Q: What does r²SCAN-D4/SMD//B3LYP-D4 with no outer waters give for the reaction [Ni(H2O)6]²⁺ + C4H2O4²⁻ ⇌ [Ni(C4H2O4)(H2O)5] + H2O in aqueous solution (ligand, in any protonation state: maleate) (remark: the same calculation in ωB97M-V/SMD missed its lab check; the method's mean absolute error on like measurements is 8.8 log units)?
A: The base-10 logarithm of the binding constant K at 25 °C is 14.0.

Q: What does r²SCAN-D4/SMD//B3LYP-D4 with no outer waters give for the formation of [Cu(NH3)(H2O)4]²⁺ from [Cu(H2O)6]²⁺ and NH3 with release of 2 H2O in aqueous solution (remark: the same calculation in ωB97M-V/SMD missed its lab check; the method's mean absolute error on like measurements is 8.8 log units)?
A: The base-10 logarithm of the binding constant K at 25 °C is 8.1.

Task: estimate the r²SCAN-D4/SMD//B3LYP-D4 with no outer waters result for the aqueous equilibrium [Ga(H2O)6]³⁺ + C7H3NO4²⁻ ⇌ [Ga(C7H3NO4)(H2O)3]⁺ + 3 H2O (ligand, in any protonation state: dipicolinate) (remark: the same calculation in ωB97M-V/SMD missed its lab check; the method's mean absolute error on like measurements is 8.8 log units).
Answer: base-10 logarithm of the binding constant K at 25 °C 30.1

Task: estimate the ωB97M-V/C-PCM//B3LYP-D4 with no outer waters result for the aqueous equilibrium [Cd(H2O)7]²⁺ + H3SiO4⁻ ⇌ [Cd(H3SiO4)(H2O)5]⁺ + 2 H2O (ligand, in any protonation state: silicate) (remark: the same calculation in ωB97M-V/SMD missed its lab check).
Answer: base-10 logarithm of the binding constant K at 25 °C 15.1

Task: estimate the PBE0-D3(BJ)/SMD//B3LYP-D4 with 12 explicit outer waters result for the reaction [Co(H2O)6]²⁺ + C5H5N ⇌ [Co(C5H5N)(H2O)5]²⁺ + H2O in aqueous solution (ligand, in any protonation state: pyridine) (remark: the same calculation in ωB97M-V/SMD missed its lab check; the method's mean absolute error on like measurements is 2.2 log units).
Answer: base-10 logarithm of the binding constant K at 25 °C 5.6

Q: What does ωB97M-V/SMD//B3LYP-D4 with no outer waters give for [Au(H2O)2]⁺(aq) + C6H5N3(aq) ⇌ [Au(C6H5N3)(H2O)]⁺(aq) + H2O (ligand, in any protonation state: benzotriazole) (remark: this method missed its lab check; the method's mean absolute error on like measurements is 8.1 log units)?
A: The base-10 logarithm of the binding constant K at 25 °C is 9.2 and the ΔG° of reaction at 25 °C is -52.6 kJ/mol.

Q: What does PBE0-D3(BJ)/SMD//B3LYP-D4 with no outer waters give for the displacement of 2 H2O from [MnCl2(H2O)4] by Cl⁻ to yield [MnCl3(H2O)2]⁻ in water (remark: the same calculation in ωB97M-V/SMD missed its lab check; the method's mean absolute error on like measurements is 8.8 log units)?
A: The base-10 logarithm of the binding constant K at 25 °C is 7.7.

Q: What does LC-ωPBE-D3(BJ)/SMD//B3LYP-D4 with no outer waters give for the aqueous complexation reaction [Al(H2O)6]³⁺ + C2H4NO2⁻ = [Al(C2H4NO2)(H2O)4]²⁺ + 2 H2O (ligand, in any protonation state: acetohydroxamate) (remark: the same calculation in ωB97M-V/SMD missed its lab check; the method's mean absolute error on like measurements is 8.8 log units)?
A: The base-10 logarithm of the binding constant K at 25 °C is 26.6.

Q: What does r²SCAN-D4/SMD//B3LYP-D4 with 12 explicit outer waters give for the reaction [ScF5(H2O)]²⁻ + F⁻ ⇌ [ScF6]³⁻ + H2O in aqueous solution (remark: the same calculation in ωB97M-V/SMD missed its lab check; the method's mean absolute error on like measurements is 1.9 log units)?
A: The base-10 logarithm of the binding constant K at 25 °C is -3.4.

Q: What does ωB97M-V/C-PCM//B3LYP-D4 with no outer waters give for the reaction [Hg(NH3)2(H2O)3]²⁺ + NH3 ⇌ [Hg(NH3)3(H2O)2]²⁺ + H2O in aqueous solution (remark: the same calculation in ωB97M-V/SMD missed its lab check)?
A: The base-10 logarithm of the binding constant K at 25 °C is 4.1.

Q: What does r²SCAN-D4/SMD//B3LYP-D4 with no outer waters give for the aqueous equilibrium [Ru(H2O)6]³⁺ + P2O7⁴⁻ ⇌ [Ru(P2O7)(H2O)4]⁻ + 2 H2O (ligand, in any protonation state: pyrophosphate) (remark: the same calculation in ωB97M-V/SMD missed its lab check; the method's mean absolute error on like measurements is 8.8 log units)?
A: The base-10 logarithm of the binding constant K at 25 °C is 52.1.

Task: estimate the r²SCAN-D4/SMD//B3LYP-D4 with no outer waters result for the aqueous equilibrium [Au(H2O)2]⁺ + C2O4²⁻ ⇌ [Au(C2O4)(H2O)]⁻ + H2O (ligand, in any protonation state: oxalate) (remark: the same calculation in ωB97M-V/SMD missed its lab check; the method's mean absolute error on like measurements is 8.8 log units).
Answer: base-10 logarithm of the binding constant K at 25 °C 12.1

Task: estimate the ωB97M-V/SMD//B3LYP-D4 with no outer waters result for the aqueous equilibrium [Cu(H2O)6]²⁺ + CH4N2S ⇌ [Cu(CH4N2S)(H2O)5]²⁺ + H2O (ligand, in any protonation state: thiourea) (remark: this method missed its lab check; the method's mean absolute error on like measurements is 8.1 log units; a structure keeps a stray imaginary mode).
Answer: base-10 logarithm of the binding constant K at 25 °C 2.6 and ΔG° of reaction at 25 °C -14.7 kJ/mol

Task: estimate the ωB97M-V/C-PCM//B3LYP-D4 with no outer waters result for the reaction [Zn(CH2N5)(H2O)5]⁺ + CH2N5⁻ ⇌ [Zn(CH2N5)2(H2O)4] + H2O in water (ligand, in any protonation state: 5-aminotetrazolate) (remark: the same calculation in ωB97M-V/SMD missed its lab check).
Answer: base-10 logarithm of the binding constant K at 25 °C 6.2

Task: estimate the r²SCAN-D4/SMD//B3LYP-D4 with no outer waters result for the reaction [Zn(C6H4O2)(H2O)4] + C6H4O2²⁻ ⇌ [Zn(C6H4O2)2]²⁻ + 4 H2O in aqueous solution (ligand, in any protonation state: catecholate) (remark: the same calculation in ωB97M-V/SMD missed its lab check; the method's mean absolute error on like measurements is 8.8 log units).
Answer: base-10 logarithm of the binding constant K at 25 °C 22.1

Task: estimate the r²SCAN-D4/SMD//B3LYP-D4 with 12 explicit outer waters result for the aqueous equilibrium [InCl4(H2O)2]⁻ + Cl⁻ ⇌ [InCl5(H2O)]²⁻ + H2O (remark: the same calculation in ωB97M-V/SMD missed its lab check; the method's mean absolute error on like measurements is 1.9 log units).
Answer: base-10 logarithm of the binding constant K at 25 °C -7.2